Calculated properties

formula, symmetry, case, theory, result
trigonal Zr2TiS2Se4, P3m1, -1% isotropic strain within the (0001) plane, r2SCAN+D3(BJ), E_strained − E_unstrained 2.291 meV per atom; mean in-plane stress (negative in compression) -1.487 GPa
rhombohedral Mg2YSbO6, R3, +1.2% shear deformation between [0001] and [1-100], PET-MAD-S 1.6 (machine-learned potential), E_strained − E_unstrained 0.457 meV per atom; τ 1.059 GPa
monoclinic HfTi4N, C2/c, +1.2% isotropic strain within the (010) plane, PET-MAD-S 1.6 (machine-learned potential), E_strained − E_unstrained 3.170 meV per atom; mean in-plane stress (negative in compression) 2.645 GPa
orthorhombic C2N2Te3, Pnma, +3.6% isotropic strain within the (100) plane, rVV10, E_strained − E_unstrained 4.513 meV per atom; mean in-plane stress (negative in compression) 0.717 GPa
rhombohedral Zn3Ga2Se6, R3, -2% isotropic strain within the (10-10) plane, PET-MAD-S 1.6 (machine-learned potential), E_strained − E_unstrained 5.784 meV per atom; mean in-plane stress (negative in compression) -1.937 GPa
Cd2ZnWO6, P21/c, +1.5% shear strain between [001] and [010], PET-MAD-S 1.6 (machine-learned potential), E_strained − E_unstrained 0.475 meV per atom; τ 0.902 GPa
trigonal ZrSiC2, P3m1, +0.75% isotropic strain within the (0001) plane, MACE-MPA-0 (machine-learned potential), E_strained − E_unstrained 0.947 meV per atom; mean in-plane stress (negative in compression) 1.507 GPa
Ta5Ru, Cmmm, +4.5% shear strain between [010] and [100], SevenNet-0 (machine-learned potential), E_strained − E_unstrained 2.622 meV per atom; τ 1.105 GPa
orthorhombic ZrNbFe2P2, Pmn2_1, +4.5% shear deformation between [001] and [010], MACE-MPA-0 (machine-learned potential), E_strained − E_unstrained 11.00 meV per atom; τ 5.848 GPa
CuNbO3, P21/c, +1.6% biaxial strain in the (100) plane, DFT-PBEsol, E_strained − E_unstrained 2.291 meV per atom; mean in-plane stress (negative in compression) 1.986 GPa
monoclinic ScAgV2O7, C2, under uniaxial strain of -1.6% in the [100] direction, PET-OMat-S (machine-learned potential), E_strained − E_unstrained 0.930 meV per atom; uniaxial normal stress (compression negative) -1.275 GPa
Pt3S2Te2Se2, -, "2D sheet, ε_biax = -1% in plane", PET-OMAD-S+D3(BJ) (machine-learned potential), E_strained − E_unstrained 1.671 meV per atom; average in-plane stress (tensile positive) -0.701 N/m